{"formula": "In5GaP3As3", "sg": "#6", "case": "neutral Ga-on-P antisite defect (Ga_{P}) (site 2 of 3), 24-atom cell", "xc": "DFT-r2SCAN", "mean outward NN displacement Δr around the defect [Å]": 0.054, "greatest distance moved by any host atom [Å]": 0.076}
{"formula": "Hf2SnS4Se2", "sg": "#8", "case": "neutral Hf vacancy (V_{Hf}) (site 2 of 2), 27-atom cell", "xc": "r2SCAN+D3(BJ)", "mean outward NN displacement Δr around the defect [Å]": -0.335, "greatest distance moved by any host atom [Å]": 2.115}
{"formula": "AuCu3", "sg": "#194", "case": "neutral Cu vacancy (V_{Cu}), 24-atom cell", "xc": "DFT-r2SCAN", "mean outward NN displacement Δr around the defect [Å]": -0.017, "greatest distance moved by any host atom [Å]": 0.075}
{"formula": "CsBC4N4", "sg": "#15", "case": "neutral C vacancy (V_{C}), 40-atom cell", "xc": "DFT-HSE06", "mean outward NN displacement Δr around the defect [Å]": -1.045, "greatest distance moved by any host atom [Å]": 1.065}
{"formula": "Sc2PdCu", "sg": "#225", "case": "neutral Pd-on-Sc antisite defect (Pd_{Sc}), 32-atom cell", "xc": "DFT-r2SCAN", "mean outward NN displacement Δr around the defect [Å]": 0.087, "greatest distance moved by any host atom [Å]": 0.158}
{"formula": "ZrTiPd2Cu2Al2", "sg": "#115", "case": "neutral Cu-on-Pd antisite defect (Cu_{Pd}), 32-atom cell", "xc": "DFT-r2SCAN", "mean outward NN displacement Δr around the defect [Å]": -0.014, "greatest distance moved by any host atom [Å]": 0.051}
{"formula": "CaGa2As2O7", "sg": "#155", "case": "neutral O vacancy (V_{O}) (2-fold site), 36-atom cell", "xc": "DFT-r2SCAN", "mean outward NN displacement Δr around the defect [Å]": -0.478, "greatest distance moved by any host atom [Å]": 0.478}
{"formula": "HgZn6Te7", "sg": "#1", "case": "neutral Te vacancy (V_{Te}) (site 2 of 7), 28-atom cell", "xc": "DFT-r2SCAN", "mean outward NN displacement Δr around the defect [Å]": -0.106, "greatest distance moved by any host atom [Å]": 1.010}
{"formula": "LaIn2BiSe4", "sg": "#10", "case": "neutral Se vacancy (V_{Se}) (next to 2 Bi, 3 In and 1 La), 32-atom cell", "xc": "DFT-r2SCAN", "mean outward NN displacement Δr around the defect [Å]": -0.060, "greatest distance moved by any host atom [Å]": 0.464}
{"formula": "Hf2Co3Si4", "sg": "P21/c", "case": "neutral Hf vacancy, 36-atom cell", "xc": "DFT-PBEsol", "mean outward NN displacement Δr around the defect [Å]": -0.020, "greatest distance moved by any host atom [Å]": 0.231}
{"formula": "Cr2Ir", "sg": "Fd-3m", "case": "neutral Cr vacancy, 24-atom cell", "xc": "DFT-r2SCAN", "mean outward NN displacement Δr around the defect [Å]": -0.116, "greatest distance moved by any host atom [Å]": 0.118}
{"formula": "Ca6ZnAl", "sg": "C2/m", "case": "neutral Al vacancy, 32-atom cell", "xc": "DFT-r2SCAN", "mean outward NN displacement Δr around the defect [Å]": 0.010, "greatest distance moved by any host atom [Å]": 0.062}